Calculated properties

We ran r²SCAN on a Zn–Zr defect pair (Zn_Al–Zr_Al) in sapphire (Al₂O₃) (charge 0, atom: Zr with 6 O at 2.03 to 2.07 Å, part of the defect) and found that its ground-state partial charge on zirconium from Bader analysis is 2.65 e.